Computed values

Sc₄Si₃Se [Cmcm], spin-orbit: if heavy / phonons alone in r²SCAN, at 300 K / phonon-limited resistivity at 300 K in r2SCAN, with any correction for spin-orbit coupling 32.32 μΩ cm / mean free path of electrons at 300 K in r2SCAN, with any correction for spin-orbit coupling 6.3 nm
LuSc₂N₂ [P3̄m1] / r2SCAN meta-GGA / resistivity at 300 K of a square wire 8 nm wide in r2SCAN 29.8 μΩ cm
ordered Ga₀.₅Al₀.₅ [P3̄m1] / r2SCAN meta-GGA / density 4.77 g/cm³ / cohesive energy 3.17 eV/atom / states at Fermi level 0.351 per eV per atom
CaSc₃O₃N [Pm3̄m] / r2SCAN meta-GGA / least plasma energy over polarisations 5.52 eV / ratio of the second-greatest to the greatest of the three principal plasma energies 1 / share of sunlight that a flat surface absorbs 25 % / transmittance of daylight through a film 10 nm thick 91 % / plasmonic quality −ε1/ε2 at 633 nm 6.55 / reflectance at 633 nm 89 %
AgZn₃ [Pmm2] / r2SCAN meta-GGA / shear modulus 46 GPa / Young's modulus 119 GPa
La₃Bi₂Te₃ [P4/nmm] / r²SCAN+rVV10 / formation energy -1.55 eV/atom
Tl₄Al₃Si₃O₁₂F [P4̄3n] / HSE06 hybrid DFT / theoretical band gap 5.16 eV
CaBeP2 [Pnma] / r2SCAN meta-GGA / volume 17.1 Å³/atom
Li₂MgSe₂ [R3m], bands: hse06, direction: fastest, kelvin: 300, field: 100, length: 50, deformation: 0.5 / ensemble Monte Carlo (on r²SCAN's valleys corrected by HSE06, with an input set by hand) (remark: with an input chosen by hand, still rising where the simulation ends) / maximum drift velocity of electrons 1.04 10⁷ cm/s
RbLuF₄ [Cmcm] / r2SCAN meta-GGA / bulk modulus 37 GPa
BaSnO₂ [Cc] / r2SCAN meta-GGA / shear modulus 25 GPa / Young's modulus 66 GPa
Tl₂O [R3̄m] / r²SCAN+rVV10 / density 10.40 g/cm³ / energy above competing phases -84 meV/atom / cohesive energy 3.20 eV/atom [experimental value: density = 10.45 g/cm³, cohesive energy = 2.69 eV per atom (heats of formation)]
Rb₄Zn₇Pb₆Sb₁₀ [R3c] / HSE06 hybrid DFT / theoretical least direct gap 0.73 eV / density 6.19 g/cm³ / energy above competing phases 35 meV/atom
Ag₃Br [I4/mmm] / r2SCAN meta-GGA / contrast of the reflectance between polarisations at 633 nm 25 points
MgAl3SiP5 [C2221], temperature: 300 / r²SCAN+rVV10 / lattice thermal conductivity along c at 300 K by the Boltzmann equation in r2SCAN 42.65 W/(m K)
(212̄) LaSeS surface [P2₁/c] / r2SCAN meta-GGA / surface energy 0.59 J/m2